With r2SCAN, we obtain for the polar Pca2₁ phase of Hf0.5Zr0.5O2 with 12.5 cat.% Sc and compensating vacancies on 3.12% of O sites ((001) film, εxx = εyy = -2%, single SQS cell (Hf14Zr14Sc4O62), lowest unconstrained switching pathway found, 32 f.u. switched) (remark: not checked against measurements; the polar phase is strongly distorted) a switching barrier of 22.1 meV per formula unit.
With PBEsol ΔSCF on r²SCAN+rVV10 geometries, we obtain for a C atom (bonded to 3 H and N; one of 6 alike) of intact adsorbed SiH(NMe2)3 on Ir(111) with a quarter monolayer of O adsorbed at fcc hollows in a (2×2) pattern (adsorbed at an areal density of 0.98/nm²) (remark: not checked against measurements; at best metastable, as a reacted form is lower) a core-level C 1s binding-energy shift (relative to C bonded to 3 H and N in gaseous SiH(NMe2)3, after adding the adsorbate-free surface's work function) of -0.24 eV.